Q: What does AM05 give for Cs2AlCl5 (space group I4mm)?
A: The electron band mass is 0.56 mₑ.